Calculated properties

cubic perovskite potassium niobium oxide was studied in GW (G0W0@PBE), where its calculated band gap equals 2.37 eV.
Within DFT-LDA, tetragonal barium dioxide in I4/mmm is found to have a calculated band gap of 2.05 eV.
Within DFT (PBEsol), a sheet of CuF2 (cupric fluoride) (-1.2% biaxial strain in its plane) is found to have a calculated band gap of 0.00 eV.
Within hybrid DFT (HSE06), tetragonal WO3 (tungstic oxide) in P-421m is found to have a calculated band gap of 2.32 eV. In experiments on WO3 (P21/c), the band gap is 2.6 eV (bulk).
Within DFT (PBEsol), monoclinic Ag2Ni3Sn2 in Cm (-1.5% biaxial strain in the (010) plane) is found to have a calculated band gap of 0.00 eV.
Within GW (G0W0@PBE), trigonal ordered Na0.5Li2.5P in P3m1 (+2% biaxial strain in the (0001) plane) is found to have a calculated band gap of 1.76 eV.
Within DFT (r2SCAN), half-Heusler MnPdSb in F-43m is found to have a calculated band gap of 0.00 eV.
Within DFT (PBE), orthorhombic ordered Zr0.375Ti0.625Si in Pmm2 (at 2 GPa) is found to have a calculated band gap of 0.00 eV.
Within optB88-vdW, a sheet of PbS (lead sulphide) (on the lattice of PbSe) is found to have a calculated band gap of 1.86 eV.
orthorhombic NbMoN2 in Imm2 (+1.5% biaxial strain in the (001) plane) was studied in DFT (PBE), where its calculated band gap equals 0.00 eV.
Within LAK, trigonal Pb3C2Ge in P3m1 (at 2 GPa) is found to have a calculated band gap of 0.00 eV.
orthorhombic ordered In0.5Al0.5As0.75P0.25 in Fmm2 was studied in HSEsol, where its calculated band gap equals 1.61 eV.